Calculated properties

Crystal & Case & Theory & Remark & ΔE vs the average O site for the +1 charge state [eV] \\
\hline
hydrogen interstitial defect in amorphous In-Ga-Mg oxide of metal composition In:Ga:Mg = 1:1:1 & O-Ga2Mg2 sites, averaged & r²SCAN & a learned potential made the glass; not checked against measurements & 0.27 \\